Cs3MgZn2F9 (space group P-3m1, #164) was studied in r2SCAN meta-GGA, where its volume per atom equals 14.9 Å3/atom.
Within r2SCAN meta-GGA, La3Ga2Sn3 (space group Cmcm, #63) is found to have a real part of the dielectric function at 633 nm of 4.2 and an imaginary part of the dielectric function at 633 nm of 23.
Within r²SCAN+rVV10, Th3P4-type Th3As4 is found to have an incompressibility of 105 GPa.
Within r2SCAN meta-GGA, NiPd4Pt (space group C2/m, #12) is found to have a ρλ along the worst axis of 10.7 ×10⁻¹⁶ Ω m² and a transport spin polarization Pt of 16 %.
RbK2In3Br6 (space group C2/m, #12) was studied in HSE06 hybrid DFT, where its calculated Eg^dir equals 3.39 eV and its calculated electronic band gap Eg with SOC included equals 3.33 eV.
The Mössbauer signal from 193Ir nuclei in YIrIn (space group P-62m, #189) was studied in r2SCAN meta-GGA, where its average Mössbauer isomer shift (IS) referenced to iridium metal equals 1.04 mm/s.
Sr3O2I2 (space group C2/m, #12) was studied in r²SCAN+rVV10, where its Bader volume averaged over Sr sites equals 19.5 Å^3, its Bader volume averaged over O sites equals 19.1 Å^3 and its Bader volume averaged over I sites equals 49.2 Å^3.
indium(III) phosphate (space group C2221, #20) was studied in HSE06 hybrid DFT, where its calculated electronic band gap equals 4.78 eV. In experiments on InPO4 (orthorhombic, Cmcm), the band gap is 4.5 eV.
Within r2SCAN meta-GGA, Sc2Co3Si (space group R-3m) is found to have a magnetic moment at the Sc site of -0.19 μ_B and a magnetic moment at the Co site of 1.16 μ_B.
Within r2SCAN meta-GGA, HoWO4Cl (space group C2/m, #12) is found to have a formation enthalpy of -2.86 eV atom⁻¹.
La3InO3 (space group C2/m) was studied in r2SCAN meta-GGA, where its unscreened plasma frequency equals 2.00 eV, its √⟨v_F²⟩ equals 4.63 ×10⁵ m/s, its figure of merit ρ0λ equals 71.1 ×10⁻¹⁶ Ω m², its smallest principal plasma frequency equals 0.35 eV, its highest plasma frequency ωp in any direction equals 3.39 eV and its best-axis ρλ equals 25.4 ×10⁻¹⁶ Ω m².
Zr8Co3Zn (space group C222, #21) was studied in r2SCAN meta-GGA, where its ρλ along the worst axis equals 23.3 ×10⁻¹⁶ Ω m² and its transport spin polarization Pt equals 16 %.
Within r2SCAN meta-GGA, LaAuAl2 (space group Cmcm, #63) is found to have a free-carrier plasma energy without interband screening of 3.18 eV, a minimum unscreened plasma energy over polarizations of 3.11 eV, an energy of the lowest plasmon mode of 13.41 eV, a solar absorptance at zero transmittance of 42 %, a T_vis of a 10 nm film of 15 % and a hyperbolic spectral bandwidth Δ(ħω) of 0.00 eV.
Sc5Te (space group P4/mmm, #123) was studied in r2SCAN meta-GGA, where its volume per atom equals 24.1 Å3/atom.
LaAu2Zn6 (space group P4/mmm, #123) was studied in r2SCAN meta-GGA, where its Zn 3d orbital occupancy per atom equals 10 and its band center ε_3d − EF of occupied Zn states equals -7.78 eV.
K2CaCdP2 (space group Ibam, #72) was studied in r²SCAN+rVV10, where its bulk/shear modulus ratio equals 1.85, its longitudinal acoustic velocity equals 4.24 km/s, its transverse acoustic velocity equals 2.37 km/s, its Debye-averaged speed of sound equals 2.64 km/s, its Debye temperature (ΘD) equals 259 K and its κph,min equals 0.54 W/m-K.
K2InPuCl6 (space group P21/c, #14) was studied in r²SCAN+rVV10, where its density of states effective mass for electrons equals 13 m_0, its effective density of states for electrons at T = 300 K equals 1.1e+21 cm^-3, its energy separation to the next conduction band of the same spin equals 0.00 eV, its separation between the spin-up and spin-down conduction band minima equals 1.62 eV, its hole density-of-states effective mass equals 24 m_0 and its VB effective density of states at 300 K equals 3e+21 cm^-3.
Within r²SCAN + spin-orbit coupling, C9H8AgN5O3S2 (space group P21, #4) is found to have a SOC-induced valence-band spin splitting of 5 meV, a valence-band spin-splitting strength αv of 0.06 eV Å and a CB spin splitting of 4 meV.
Within r2SCAN meta-GGA, ordered Cu3Ga0.75Al0.25 (space group P4/mmm, #123) is found to have an interband part of Im ε(ω) at a photon energy of 0.5 eV of 46, an interband part of Im ε(ω) at a photon energy of 0.75 eV of 12, an interband part of Im ε(ω) at a photon energy of 1 eV of 4.2, an interband part of Im ε(ω) at a photon energy of 1.25 eV of 2.5, an interband part of Im ε(ω) at a photon energy of 1.5 eV of 2.8 and an interband part of Im ε(ω) at a photon energy of 2 eV of 8.4.
Within r2SCAN meta-GGA, Sr6Pd5 (space group Immm, #71) is found to have a volume per atom of 27.9 Å3/atom.
Cs2Au2P2S6 (space group C2/m, #12) was studied in r²SCAN+rVV10, where its Vzz at the Cs nucleus equals 4.81 ×10²¹ V/m², its asymmetry parameter η of the Cs EFG tensor equals 0.72, its magnitude of the Cs quadrupole coupling constant equals 0.399 MHz, its highest ν_NQR(Cs) equals 0.081 MHz, its Vzz at the P nucleus equals -2.15 ×10²¹ V/m² and its asymmetry parameter η of the P EFG tensor equals 0.42.
Within r2SCAN meta-GGA, ZrTi4N (space group C2/c, #15) is found to have a σ_abs/V for a small spherical nanoparticle in water at λ = 400–700 nm of 14 μm²/μm³ and a σ_abs/V for a small spherical nanoparticle in water at λ = 700–1350 nm of 4.3 μm²/μm³.
Within r2SCAN meta-GGA, Tb2Au2In (space group P4/mbm, #127) is found to have a σ_abs/V for a small spherical nanoparticle in water at λ = 400–700 nm of 19 μm²/μm³ and a σ_abs/V for a small spherical nanoparticle in water at λ = 700–1350 nm of 4.6 μm²/μm³.
Within r2SCAN meta-GGA, CaZnGe (space group P63/mmc, #194) is found to have a real part of the dielectric function at 633 nm of 18 and an imaginary part of the dielectric function at 633 nm of 25.
Cd2ZnTe2Se (space group Cmc21, #36) was studied in r²SCAN+rVV10, where its density of states effective mass for electrons equals 0.10 m_0, its effective density of states for electrons at T = 300 K equals 8.5e+17 cm^-3, its E_CB2 − E_CB1 equals 0.61 eV, its hole mass equals 0.67 m_0, its hole density-of-states effective mass equals 0.82 m_0 and its VB effective density of states at 300 K equals 1.9e+19 cm^-3.
Within r²SCAN+rVV10 shifted to the HSE06 gap, C4H8GeO8 (space group P21/c, #14) is found to have a direct absorption edge (α = 1 μm⁻¹) of 6.93 eV, a calculated blueshift of the absorption onset from the bandgap of 0.06 eV, a direct absorption edge (α = 10 μm⁻¹) of 7.15 eV, a direct contribution to the absorption coefficient at 589 nm of 0.00 per μm and an ideal PCE at 0.5 μm absorber thickness (direct transitions only) of 0.0 %.
Within r2SCAN meta-GGA, CaLa2NiPt8 (space group R-3m, #166) is found to have a Bader volume averaged over Ca sites of 13.6 Å^3, a Bader volume averaged over La sites of 19.2 Å^3, a Bader volume averaged over Ni sites of 12.7 Å^3 and a Bader volume averaged over Pt sites of 20.0 Å^3.
La2Pd2Ga (space group C2/m, #12) was studied in r2SCAN meta-GGA, where its real part of the dielectric function at 633 nm equals -7.1 and its imaginary part of the dielectric function at 633 nm equals 13.
Within r²SCAN+rVV10, C22H15ClN2 (space group P-1) is found to have an electron effective mass along a direction 4° from [111] of 6.6 m_0 and an electron effective mass along a direction 10° from [1−10] of 17 m_0.
ScHf2Zn3 (space group P4/mmm, #123) was studied in r2SCAN meta-GGA, where its interband ε2 averaged over 800–2500 nm equals 22.
Cs2RbIrBr6 (space group Fm-3m) was studied in r²SCAN+rVV10, where its calculated SOC-corrected minimum direct gap equals 1.85 eV.
Within r2SCAN meta-GGA, LaNiIn3 (space group I4mm, #107) is found to have an unscreened plasma frequency of 4.50 eV, a √⟨v_F²⟩ of 6.12 ×10⁵ m/s, a figure of merit ρ0λ of 15.3 ×10⁻¹⁶ Ω m², a smallest principal plasma frequency of 4.46 eV, a highest plasma frequency ωp in any direction of 4.51 eV and a best-axis ρλ of 15.1 ×10⁻¹⁶ Ω m².